Calculated properties

Compound  Symmetry  System  Theory  Remark  Result  measured
CN₃TaV₃  P4mm  on the lattice of TaNb3CN3  DFT (LDA)  -  average DOS within approximately ±0.2 eV of the Fermi level 0.824 states/eV per atom; spin polarization ratio near the Fermi energy 8.01 %; largest local spin magnetic moment μ_spin 1.231 Bohr magnetons  -
Ti2PdCu  P4/mmm  on the lattice of Sc2PdCu  MGGAC  -  magnetization M 0.59 μB per atom  -
AlAuS₂  R3̄m  -  AM05  -  average electron effective mass 0.31 mₑ  -
S₄Se₂VZr₂  C2/m  -  HSE06+D3(BJ)  doubtful: the cell isn't fully relaxed  V/N 20.8 Å^3/atom  -
AlRu  P4/mmm  -  BEEF-vdW  -  average DOS within approximately ±0.4 eV of the Fermi level 0.797 states/eV per atom  -
VPd  Pmma  +0.75% uniaxial strain along [100]  MEAM (force field)  -  total energy per atom referenced to zero strain 0.541 meV atom⁻¹; uniaxial stress σ (positive in tension) 1.611 GPa  -
Cu₃O₃TeV  R3m  -  LDA+U  -  m_h* (harmonic average over directions) 1.748 mₑ; Voigt–Reuss–Hill shear modulus 18.04 GPa; polycrystalline Young's modulus (Hill) 47.07 GPa; elastic stiffness c11 89.98 GPa; elastic stiffness c12 40.77 GPa  -
Cl₆MnNaSc  P312  -  DFT-PBEsol  -  enthalpy of formation -1.75 eV atom⁻¹  -
V2Sn  I4/mmm  -  hybrid DFT (HSE06)  -  average DOS within approximately ±0.2 eV of the Fermi level 0.453 states/eV per atom; ⟨v_F⟩ 4.485 10⁵ m/s  -
MgO₃V  Cmcm  -  PET-OMat-S (machine-learned potential)  without LO-TO splitting  ω_max(Γ) 950 cm⁻¹  -
NiPdPt₂V₂  Pmm2  -  r2SCAN+rVV10  doubtful: it includes the strain energy of another functional's geometry  enthalpy of formation -0.45 eV atom⁻¹  -
S (sulphur)  Cmcm  at 4 GPa  TPSSh  -  theoretical bandgap 1.38 eV  S (orthorhombic, Fddd) at ambient pressure: band gap = 2.6 eV
GeTe₂ (germanium ditelluride)  P6₃mc  -  r2SCAN+rVV10  -  enthalpy of formation 0.07 eV atom⁻¹  -
SbSe₃Tl₃  R3m  -  DFT (r2SCAN)  doubtful  m_h* (harmonic average over directions) 0.477 mₑ  -
Sc2GeN  P63/mmc  -  MS-PBEl  -  average DOS within approximately ±0.2 eV of the Fermi level 0.283 states/eV per atom  -
C₃HfSn₂  P3m1  -  GLLB-SC  -  m_h* (harmonic average over directions) 0.529 mₑ  -
C₂GeSi₉  Pmm2  +2.4% uniaxial strain along [100], other dimensions held  DFT-PBEsol  -  frequency of the lowest Γ-point optical mode (negative values denote imaginary frequencies) 80.70 cm⁻¹  -
MoPt2-type CrNi₂  -  -  DFT (r2SCAN)  -  v_t (polycrystal) 3.630 km s⁻¹; Θ_D (elastic) 550.4 K  -
AuPt₂  P3̄m1  -  DFT (LDA)  -  enthalpy of formation 0.04 eV atom⁻¹  -
Ga4C3  R-3m  +0.8% biaxial strain in the (0001) plane  hybrid DFT (HSE06)  -  (0001) out-of-plane strain -0.357 %  -
Zr2TiSiO8  Imm2  on the lattice of Zr2TiGeO8  hybrid DFT (HSE06)  -  theoretical bandgap 3.94 eV  -
CaGePt  P6₃/mmc  -  r2SCAN+SOC  -  enthalpy of formation -0.91 eV atom⁻¹  -
B3As2Sb  Imm2  +3% uniaxial strain along [010]  optB88-vdW  -  theoretical E_g (direct) 1.344 eV  -
AlCuPt₂  I4/mmm  -  optPBE-vdW  -  enthalpy of formation -0.70 eV atom⁻¹  -